Simulation summary

compound & space group & system & theory & remark & result \\
\hline
aluminum(III) oxide & - & primary knock-on oxygen atom, corundum, PKA CN = 4 (Al), N = 190 atoms, T = 0 K, impulse ~3° off a ligand→PKA vector and 45° off a PKA→ligand vector, polar angle 60° from c, impact parameter b = 1.0 Å for the O atom 4.5 Å ahead, one MD run with E_PKA = 35.7 eV & HSE06 on r²SCAN geometries & not checked against measurements & E_stored (relaxed defect configuration) 11.40 eV \\
magnesium monoxide & Fm-3m & primary knock-on magnesium atom, PKA bonded to 6 O, 184-atom supercell, T = 0 K, recoil about 3° off [111] and 52° from the direction to a bonded neighbor, impact parameter 0.2 Å with the O atom 3.6 Å ahead & r²SCAN molecular dynamics & not checked against measurements & E_stored (relaxed defects, E_PKA = 67.5 eV) 10.05 eV; E_stored (relaxed defects, E_PKA = 74 eV) 10.05 eV \\
gallium monoarsenide & F-43m & primary knock-on arsenic atom, 24.8 eV PKA bonded to 4 Ga, 144-atom supercell, 0 K, recoil along [-0.08 -1 -0.75], 33° from the direction to a bonded neighbor, impact parameter 0.6 Å relative to the As atom 4.0 Å ahead, single trajectory & r2SCAN & not checked against measurements & E_stored (relaxed defect configuration) 8.22 eV \\
Si3N4 & - & recoiling Si atom, β-Si3N4 structure, bonded to 4 N, 182-atom cell at 0 K, kicked about 3° off the line of one of its bonds, towards that neighbour, 3° from pointing at a bonded neighbour, 90° from the c axis, on a line that passes 0.1 Å from the N atom 1.7 Å ahead, one trajectory after a recoil of 22.6 eV & RPBE on r²SCAN geometries & not checked against measurements & E_stored (relaxed defect configuration) 8.95 eV \\